We ran r2SCAN with HSE06 band edges on the Lu$_{3}$Si$_{5}$/Ge(111) interface and found that its electron Schottky barrier is 0.284 eV and its hole Schottky barrier is 0.368 eV. When tetragonal TiAlN$_{2}$(001) [rock salt (100)] on a rhombohedral ZnTiO$_{3}$(10$\bar{1}$4) substrate is calculated with r2SCAN+rVV10 with HSE06 band edges (remark: this method failed a lab check: a barrier's change between two metals on one substrate), the electron Schottky barrier is 0.582 eV and the hole Schottky barrier is 4.18 eV.